First-principles data

At the PET-OMat-S+D3(BJ) (machine-learned potential) level, Li4CuCl5 (R3m) shows a shear modulus (Hill average) of 8.79 GPa, a Young's modulus (Hill average) of 24.26 GPa, an elastic constant C11 of 49.66 GPa, an elastic constant C12 of 29.02 GPa, an elastic constant C13 of 23.61 GPa and an elastic constant C33 of 50.17 GPa.
At the MACE-MPA-0 (machine-learned potential) level, Nb2Co2GaAs (I-42d) shows a shear modulus (Hill average) of 68.10 GPa, a Young's modulus (Hill average) of 180.7 GPa, an elastic constant C11 of 273.8 GPa, an elastic constant C12 of 124.6 GPa, an elastic constant C13 of 125.3 GPa and an elastic constant C33 of 265.8 GPa.
At the Stillinger-Weber (force field) level, Zn3HgS2Se2 (C2, No. 5) shows a shear modulus (Hill average) of 30.72 GPa, a Young's modulus (Hill average) of 81.31 GPa, a highest zone-centre vibration of the computed cell of 438.6 cm⁻¹, an energy of mixing from Hg2SSe and Zn2SSe in the I-42d structure of 9.817 meV/atom, a Poisson's ratio (Hill average) of 0.324 and a longitudinal speed of sound in a polycrystal of 4.558 km/s.
At the vdW-DF level, Ba6ScPbO2 (Fm-3m, No. 225) shows a shear modulus (Hill average) of 14.49 GPa, a Young's modulus (Hill average) of 37.81 GPa, a highest zone-centre vibration of the computed cell of 236.3 cm⁻¹, an energy of mixing from Ba3ScO and Ba3PbO in the Pm-3m structure of 39.56 meV/atom, a Poisson's ratio (Hill average) of 0.304 and a longitudinal speed of sound in a polycrystal of 3.149 km/s.
According to PBEsol, Ag2SnSe2Te (Cmc2_1, No. 36) has a shear modulus (Hill average) of 12.66 GPa, a Young's modulus (Hill average) of 34.96 GPa, a Poisson's ratio (Hill average) of 0.381, a longitudinal speed of sound in a polycrystal of 3.314 km/s, a transverse speed of sound in a polycrystal of 1.455 km/s and an elastic Debye temperature of 159.8 K.
At the MACE-MPA-0 (machine-learned potential) level, Zr5SeS3 (Cm, No. 8) shows a shear modulus (Hill average) of 34.19 GPa, a Young's modulus (Hill average) of 89.92 GPa, a highest zone-centre vibration of the computed cell of 275.9 cm⁻¹, an energy of mixing from Zr5Se4 and Zr5S4 in the I4/m structure of 7.482 meV/atom, a Poisson's ratio (Hill average) of 0.315 and a longitudinal speed of sound in a polycrystal of 4.771 km/s.
According to MACE-MPA-0 (machine-learned potential), Ca2AgCu3P4 (P-4m2, No. 115) has a shear modulus (Hill average) of 27.94 GPa, a Young's modulus (Hill average) of 75.18 GPa, an elastic constant C11 of 117.7 GPa, an elastic constant C12 of 61.25 GPa, an elastic constant C13 of 60.33 GPa and an elastic constant C33 of 130.4 GPa.
According to PET-OMAD-S+D3(BJ) (machine-learned potential), Bi3Sb3S4Te5 (P1, No. 1) has a shear modulus (Hill average) of 22.12 GPa, a Young's modulus (Hill average) of 56.96 GPa and a Poisson's ratio (Hill average) of 0.288.
At the HSE06 level, Zr4Pt4SnGeSi2 (Pm, No. 6) shows a shear modulus (Hill average) of 73.55 GPa, a Young's modulus (Hill average) of 191.6 GPa, an energy of mixing from Zr2Pt2GeSi and Zr2Pt2SnSi in the R3m structure of 5.484 meV/atom, a Poisson's ratio (Hill average) of 0.303, a longitudinal speed of sound in a polycrystal of 5.144 km/s and a transverse speed of sound in a polycrystal of 2.736 km/s.
According to PET-OMat-S (machine-learned potential), Fe5MnCoNi5 (Cm) has a shear modulus (Hill average) of 75.59 GPa, a Young's modulus (Hill average) of 187.5 GPa, a highest zone-centre vibration of the computed cell of 285.3 cm⁻¹, an energy of mixing from Fe5Co2Ni5 and Fe5Mn2Ni5 in the C2/m structure of 9.775 meV/atom, a Poisson's ratio (Hill average) of 0.240 and a longitudinal speed of sound in a polycrystal of 5.117 km/s.
At the SevenNet-0 (machine-learned potential) level, Ba3SrCa2O6 (P-62m, No. 189) shows a shear modulus (Hill average) of 29.34 GPa, a Young's modulus (Hill average) of 77.74 GPa, a highest zone-centre vibration of the computed cell of 429.8 cm⁻¹, an energy of mixing from BaSrO2 and BaCaO2 in the P-6m2 structure of 1.550 meV/atom, a Poisson's ratio (Hill average) of 0.325 and a longitudinal speed of sound in a polycrystal of 4.723 km/s.
At the Stillinger-Weber (force field) level, HgZn2Te3 (Cc, No. 9) shows a shear modulus (Hill average) of 18.16 GPa, a Young's modulus (Hill average) of 48.51 GPa, a Poisson's ratio (Hill average) of 0.336, a longitudinal speed of sound in a polycrystal of 3.343 km/s, a transverse speed of sound in a polycrystal of 1.661 km/s and an elastic Debye temperature of 178.6 K.